SiClF* → SiCl* + F* on the Mo/Si-terminated (110) surface of tetragonal MoSi2 | optB88-vdW//rev-vdW-DF2 (remark: the same calculation in rev-vdW-DF2 missed its lab check) | barrier height from the adsorbed reactant to the transition state 0.88 eV